A Ga atom (bonded to 5 O; 3.98 Å from the defect) at interstitial H (charge +1; as a hydroxyl; nearest metals Zn at 2.5 Å, In at 2.6 Å, Zn at 2.6 Å, In at 2.8 Å and In at 3.0 Å) in low-density amorphous InGaZnO₄ (4.75 g/cm³) was studied in LAK on r2SCAN geometries (remark: such values missed their lab check; a learned potential made the glass), where its ⁷¹Ga quadrupolar coupling constant C_Q equals 9.9 MHz.